With hybrid DFT (HSE06), we obtain for Ba2LaRuO6 (C2/m) a calculated energy band gap of 2.42 eV.